| formula | symmetry | system | method | remark | orientationally averaged effective hole mass (harmonic average) [m₀] |
|---|---|---|---|---|---|
| Ba2ZnF6 | I4/mmm | -3% biaxial strain parallel to (110) | PBEsol | doubtful | 3.660 |